Computed values

We ran DFT-r2SCAN on tetragonal Fe1 Ge7 Mn8 N16 (P-4) and found that its E_f is -0.38 eV per atom. When rhombohedral Fe3 Gd2 Ni7 (R3m) is calculated with DFT-r2SCAN, the E_f is -0.12 eV per atom. We ran PBE0 on monoclinic C3 Ca1 N10 Si4 (P2) and found that its E_f is -0.70 eV per atom. When rhombohedral Be1 Li2 Nb4 O8 (R-3m) is calculated with DFT-r2SCAN, the E_f is -2.60 eV per atom. When cubic Si1 Tc2 Ti1 (Fm-3m) is calculated with DFT-r2SCAN, the E_f is -0.59 eV per atom. We ran DFT-r2SCAN on triclinic Ca3 Gd4 Na1 Nb1 O28 Ta4 Ti3 (P1) and found that its E_f is -3.36 eV per atom. When trigonal Au5 Li5 Sb1 (P3m1) is calculated with r2SCAN+rVV10, the E_f is -0.46 eV per atom. When Sc4Ru3Al (Im-3m) is calculated with DFT-r2SCAN, the E_f is -0.56 eV per atom. When monoclinic Br1 F5 Sr1 (P21/m) is calculated with PBE0, the E_f is -2.22 eV per atom. We ran DFT-r2SCAN on K3Sr5ThF17 (Pm) and found that its E_f is -3.96 eV per atom. When tetragonal Cr4 La3 O16 Y1 (P-4) is calculated with r2SCAN+U, the E_f is -2.77 eV per atom. We ran DFT-PBEsol on rock-salt dysprosium arsenide and found that its E_f is -1.57 eV per atom. Experiment gives it a formation enthalpy of -78.1 kcal/mol (NaCl structure). We ran DFT-r2SCAN on tetragonal Re3 Ta1 Ti2 (P4/mmm) and found that its E_f is -0.48 eV per atom. When orthorhombic Si1 Ta1 V1 (Pnma) is calculated with DFT-r2SCAN, the E_f is -0.68 eV per atom. When HgSb2 (P-3m1) is calculated with r2SCAN+rVV10, the E_f is 0.04 eV per atom. When monoclinic B2 O9 Sb4 (P21) is calculated with HSEsol, the E_f is -1.70 eV per atom. When SiTe2O8 (P21) is calculated with DFT-HSE06, the E_f is -1.23 eV per atom. When trigonal Ca5 N12 Ta4 Ti3 (P-3m1) is calculated with DFT-r2SCAN, the E_f is -1.54 eV per atom. When orthorhombic C2 Ru1 Th1 (Amm2) is calculated with r2SCAN+rVV10, the E_f is -0.30 eV per atom. When trigonal As4 Ni3 Pd1 (P-3m1) is calculated with DFT-r2SCAN, the E_f is -0.29 eV per atom. When cubic tin dioxide (Fd-3m) is calculated with r2SCAN+rVV10, the E_f is -1.31 eV per atom. Experiment gives SnO2 (tetragonal, P42/mnm) a formation enthalpy of -580.7 kJ/mol (298 K). We ran DFT-HSE06 on triclinic Br1 Cl1 Cs1 In1 O4 W1 (P-1) and found that its E_f is -1.86 eV per atom. When monoclinic S7 Tb5 (C2/m) is calculated with r2SCAN+rVV10, the E_f is -2.43 eV per atom. We ran HSEsol on Rb4LiSn8TeBr3Cl16 (P1) and found that its E_f is -1.28 eV per atom.